DFT results

Compound	Case	Theory	Remark	Gibbs free energy barrier at 80 °C (largest rise from the reactants or any preceding minimum) [kJ/mol]	log10 of the Eyring rate constant per bond (s⁻¹) at 80 °C and 1 M etchant
aqueous-phase oxidation of SiH₂(SiH₃)-SiH₃ (a model cluster for silicon) by HO₂⁻ at the Si-Si bond	6 further explicit waters, etchant at 1 mol/L, multistep oxidation	ωB97M-V/SMD//B3LYP-D4	this method missed its lab check; the change with temperature is unreliable	67.1	2.9
AlCl₂(H₂O)-NHAl(OH)₂(H₂O) + H₂O₂(aq) Al-N bond-cleavage step without O-O scission, on a cluster model of AlN	3 further explicit waters, etchant at 1 mol/L, a path on which the metal first binds the new group	ωB97M-V/SMD//B3LYP-D4	this method missed its lab check; the change with temperature is unreliable; the metal has fewer neighbors than in many solids, so may react far more easily than its film; the metal may hold too few waters; ωB97M-V's barriers on metals are below measured ones; forms with a further bridge, which can be much lower, were left out	77.7	1.4